PET-MAD-S 1.6 (machine-learned potential) gives Rb4GaVF12 in P-3m1, no. 164 (ε_[0001] = +1.5%, uniaxial) an energy relative to the unstrained cell of 0.236 meV/atom and a uniaxial stress, positive in tension of 0.311 GPa.
MACE-MPA-0 (machine-learned potential) predicts that SnSiGeO6 in P1, no. 1 (biaxially strained by +2.4% in the (010) plane, cell otherwise fixed) has an energy relative to the unstrained cell of 3.881 meV/atom and a mean in-plane stress, positive in tension of 1.617 GPa.
rev-vdW-DF2 predicts that moschelite (HgI) in I4/mmm (-0.75% uniaxial strain along [100]) has an energy relative to the unstrained cell of 0.017 meV/atom and a uniaxial stress, positive in tension of -0.061 GPa.
PET-OMat-S (machine-learned potential) gives ordered Hf0.25Zr0.75O2 in Pmm2, no. 25 (under biaxial strain of +0.8% in the (100) plane) an energy relative to the unstrained cell of 1.197 meV/atom and a mean in-plane stress, positive in tension of 2.018 GPa.
PBE+D3(BJ) predicts that Zn3In2S6 in P3m1, no. 156 (biaxially strained by +3.6% in the (0001) plane, cell otherwise fixed) has an energy relative to the unstrained cell of 24.04 meV/atom and a mean in-plane stress, positive in tension of 4.644 GPa.
PBEsol predicts that ZrSi2N4 in R3m, no. 160 (under biaxial strain of +2.4% in the (0001) plane) has an energy relative to the unstrained cell of 11.84 meV/atom and a mean in-plane stress, positive in tension of 6.431 GPa.
PET-OMAD-S (machine-learned potential) gives HfZr2TiO8 in Pm, no. 6 (strained +3.6% in shear between [010] and [100]) an energy relative to the unstrained cell of 2.504 meV/atom and a shear stress of 2.648 GPa.
PET-OMat-S (machine-learned potential) gives Fe3Co2Ni in P-3m1, no. 164 (under biaxial strain of +0.75% in the (0001) plane) an energy relative to the unstrained cell of 1.458 meV/atom and a mean in-plane stress, positive in tension of 2.694 GPa.
PET-MAD-S 1.6 (machine-learned potential) gives HfMoN2 in P-6m2 (+1% biaxial strain in the (0001) plane) an energy relative to the unstrained cell of 3.579 meV/atom and a mean in-plane stress, positive in tension of 5.357 GPa.
PBE predicts that HfSnS4 in Imma, no. 74 (under biaxial strain of -1.5% in the (010) plane) has an energy relative to the unstrained cell of 3.112 meV/atom and a mean in-plane stress, positive in tension of -1.362 GPa.
EAM (force field) gives eta2-AlCu in C2/m (+1% biaxial strain in the (001) plane) an energy relative to the unstrained cell of 2.285 meV/atom and a mean in-plane stress, positive in tension of 2.701 GPa.
PBE+D3(BJ) gives SnSSe in C2/m, no. 12 (ε_[010] = -0.5%, uniaxial) an energy relative to the unstrained cell of 0.191 meV/atom and a uniaxial stress, positive in tension of -0.507 GPa.
SevenNet-l3i5 (machine-learned potential) predicts that ZrMoN2 in P-3m1, no. 164 (under biaxial strain of +1% in the (11-20) plane) has an energy relative to the unstrained cell of 2.716 meV/atom and a mean in-plane stress, positive in tension of 3.870 GPa.
LDA gives selenium in P3121, no. 152 (ε_[0001] = +1.5%, uniaxial) an energy relative to the unstrained cell of 1.208 meV/atom and a uniaxial stress, positive in tension of 1.107 GPa.
LDA gives Ag3Cu2NiSn2 in Pmm2 (-1% biaxial strain in the (010) plane) (remark: doubtful) an energy relative to the unstrained cell of 1.700 meV/atom.
MEAM (force field) gives SiC4 in R3m (-1% biaxial strain in the (0001) plane) an energy relative to the unstrained cell of 3.030 meV/atom and a mean in-plane stress, positive in tension of -6.936 GPa.
PET-MAD-S 1.6 (machine-learned potential) predicts that Mg3ZnCd2S3Se3 in Cm (-3% uniaxial strain along [010]) has an energy relative to the unstrained cell of 4.128 meV/atom and a uniaxial stress, positive in tension of -1.787 GPa.
PBEsol gives cesium copper tribromide in C2221, no. 20 (under biaxial strain of -1% in the (010) plane) an energy relative to the unstrained cell of 0.625 meV/atom and a mean in-plane stress, positive in tension of -0.311 GPa.
SevenNet-0 (machine-learned potential) gives ordered Hf0.5Zr0.5O2 in P-4m2, no. 115 (ε_[001] = +0.8%, uniaxial) an energy relative to the unstrained cell of 0.473 meV/atom and a uniaxial stress, positive in tension of 1.632 GPa.
PBEsol gives SnGe3Si2N8 in Pm (+1.6% uniaxial strain along [100]) an energy relative to the unstrained cell of 1.376 meV/atom and a uniaxial stress, positive in tension of 2.472 GPa.
EAM (force field) gives iron in Im-3m, no. 229 (under biaxial strain of -1.6% in the (001) plane) an energy relative to the unstrained cell of 4.036 meV/atom and a mean in-plane stress, positive in tension of -3.465 GPa.
GFN1-xTB (tight binding) gives InGaPAs in R3m (+1.5% uniaxial strain along [0001]) an energy relative to the unstrained cell of 1.647 meV/atom and a uniaxial stress, positive in tension of 1.443 GPa.
r2SCAN predicts that GeSi3 in P-4m2 (+3% biaxial strain in the (100) plane, other dimensions held) has an energy relative to the unstrained cell of 25.19 meV/atom and a mean in-plane stress, positive in tension of 6.121 GPa.
PBE+D3(BJ) gives SnSiGe2 in P-4m2 (-3% uniaxial strain along [100], other dimensions held) an energy relative to the unstrained cell of 9.141 meV/atom and a uniaxial stress, positive in tension of -3.824 GPa.